Simulation summary

optPBE-vdW predicts that CdHg2ZnS4 (P3m1) has a Voigt–Reuss–Hill shear modulus of 15.47 GPa, a VRH Young's modulus of 42.28 GPa, an elastic constant C11 of 70.86 GPa, an elastic constant C12 of 42.93 GPa, an elastic constant C13 of 38.51 GPa and an elastic constant C33 of 95.59 GPa.
r2SCAN+rVV10 gives CaMgTa₄O₁₀ (Amm2, #38) a computed Eg of 0.21 eV.
LDA gives Mg2Cu3ZnS6 (P2/m) a D(E) averaged from about 0.4 eV below to about 0.4 eV above EF of 0.362 states/eV per atom.
PBEsol gives Ca₂Cu₂ZnO₂S₂ (I4/mmm, #139) (ε_biax = -1.5% in the (100) plane) a V/N of 13.9 A^3/atom.
HSE06+BSE gives ZrMo₂O₈ (zirconium molybdate) (P-3m1, #164) (+2% [11-20] uniaxial strain) (remark: doubtful: the cells may differ in a second way, such as a distortion that only some of them made, so their differences needn't come from the stated change) a binding energy Eb of the lowest-energy direct exciton of 0.928 eV, an energy of the first bright exciton of 3.536 eV and a refractive index at 589 nm including excitonic effects of 2.243.
TASK predicts that Ti₄Co₃IrBi₄ (P-43m, #215) has a 50th-percentile optical transition energy of 3.038 eV.
MACE-MPA-0 (machine-learned potential) predicts that TiCoCu (I4mm, #107) (ε_biax = +2.4% in the (001) plane) has a V/N of 13.4 A^3/atom.
r2SCAN+D3(BJ) predicts that In₇P₅Sb₂ (R3m, #160) (remark: doubtful: it includes the strain energy of another functional's geometry) has an E_f of -0.26 eV per atom.